With PBEsol, we obtain for Si: the Si(001) surface with 1 C, 1 Ge and 1 H added, structure 1d4b38 an E_rel (start = 0) of -3.35 eV.